First-principles data

r²SCAN gives monoclinic Sr₂HfZrO₆ in P2₁/c a density of 6.52 g/cm3, an energy above the convex hull of competing phases of 0 meV atom⁻¹ and an energy of cohesion of 6.89 eV atom⁻¹.